one-shot HSE06 on r²SCAN+rVV10 orbitals and geometries run on slab model of the orthorhombic Pca21 HfO2 (101) surface (free-standing, 8 cation layers), polar axis along c, 3 O per surface replaced by 2 F each, per 36 Å² cell (remark: not checked against measurements) finished: E(parent bulk) − E(monoclinic P21/c bulk) = 71.9 meV per cation
one-shot HSE06 on r²SCAN+rVV10 orbitals and geometries run on unsupported (101) nanosheet comprising 5 cationic layers of t-Hf0.5Zr0.5O2 (P42/nmc), indexed using lattice parameters 3.6, 3.6 and 5.2 Å, alternating planes of hafnium and zirconium, uptake of 3 NH3 per 45 Å² cell on each face (remark: not checked against measurements) finished: E(parent bulk) − E(monoclinic P21/c bulk) = 125.9 meV per cation
PBEsol on r²SCAN+rVV10 geometries run on c-ZrO2 (111) slab in vacuum (Fm-3m, 2 cation layers), adsorbates: none, symmetry: constrained (remark: not checked against measurements) finished: E(parent bulk) − E(monoclinic P21/c bulk) = 143.3 meV per cation